| crystal | case | functional | remark | result |
|---|---|---|---|---|
| AbC CbA-stacked HfSSe/HfS₂ heterobilayer with HfSSe on top, ordered S-Hf-Se from the bottom | stacking sequence read from the bottom up, capital letters denote anions, lattice-matched by strain | r²SCAN+rVV10 | not checked against measurements | ΔE vs. AbC AcB stacking 61.89 meV per unit cell; distance from the top atomic plane of the lower layer to the bottom atomic plane of the upper layer 3.593 Å; electrostatic potential difference (vacuum above minus vacuum below) -37.1 mV |
| 180°-rotated stack of monolayer CdCl₂ on monolayer HfSe₂ with AbC CbA registry | stacking sequence read from the bottom up, capital letters denote anions, lattice-matched by strain | HSE06-D3(BJ) on r²SCAN+rVV10 geometries | not checked against measurements; sensitive to the layer spacing, which this method didn't relax | ΔE vs. AbC AcB stacking 90.65 meV per unit cell |
| ZrS₂-supported ZrSSe layer (S-Zr-Se bottom to top) in the registry halfway between AbC AcB and AbC BaC | stacking sequence read from the bottom up, capital letters denote anions, lattice-matched by strain | RPA@PBEsol on r²SCAN+rVV10 geometries | not checked against measurements; sensitive to the layer spacing, which this method didn't relax | ΔE vs. AbC AcB stacking 12.05 meV per unit cell |
| AbC CbA-stacked HfSSe/SnS₂ heterobilayer with HfSSe on top, ordered S-Hf-Se from the bottom | stacking sequence read from the bottom up, capital letters denote anions, lattice-matched by strain | LDA | not checked against measurements | ΔE vs. AbC AcB stacking 50.73 meV per unit cell; distance from the top atomic plane of the lower layer to the bottom atomic plane of the upper layer 3.484 Å; electrostatic potential difference (vacuum above minus vacuum below) -127.7 mV |
| a bilayer of SnSSe (Se-Sn-S from the bottom) on SnS2 with its upper layer shifted 1/6 of the cell's long diagonal from AbC CbA stacking | sites lettered from the bottom, anions in capitals, strained to a common lattice, AbC AcB is at 1/3 | r²SCAN+rVV10 | not checked against measurements | ΔE vs. AbC AcB stacking 48.77 meV per unit cell; distance from the top atomic plane of the lower layer to the bottom atomic plane of the upper layer 3.548 Å; electrostatic potential difference (vacuum above minus vacuum below) -297.3 mV |
| bilayer of BiTeCl (Cl-Bi-Te from the bottom) on BiTeCl (Te-Bi-Cl from the bottom) in AbC CbA stacking | stacking written from the bottom layer up, anion sites capitalized | rev-vdW-DF2 | not checked against measurements; sensitive to the choice of valence shells | ΔE vs. AbC AcB stacking 90.55 meV per unit cell; distance from the top atomic plane of the lower layer to the bottom atomic plane of the upper layer 3.575 Å |